DFT-PBE run on PdCo2RuSi8 (P4/mmm, #123) finished: E_form = -0.36 eV per atom
MACE-MPA-0 (machine-learned potential) run on AlScLu2O6 (P4/mmm, #123) finished: mean atomic volume = 11.2 Å^3/atom
PET-OMat-S (machine-learned potential) run on Ni2H (R-3m, #166), -1% uniaxial strain along [0001] finished: E(ε) − E(0) = 0.570 meV atom⁻¹, uniaxial tensile stress (negative in compression) = -2.282 GPa
PBE+U run on Pb5Rh3Eu2 (Cmc2_1, #36) finished: cell length a = 4.669 Å, b-axis length = 27.86 Å, cell parameter along the c axis = 7.585 Å